First-principles data

Crystal  Case  Method  Remark  Adsorption energy before reaction (negative if bound) [eV]
α-cristobalite SiO2(101) at a hydroxyl coverage of 4.9 nm⁻² (one OH per silanol Si)  reaction O-AlCl2* + N2H4 → O-AlCl(NHNH2)* + HCl (co-reactant's ligand exchange; following O-H* + AlCl3 → O-AlCl2* + HCl; the grafted Al is bonded to one O and one OH of the surface), A_cell = 1.63 nm²  r²SCAN+rVV10  not checked against measurements; includes a rearrangement of the surface  -1.25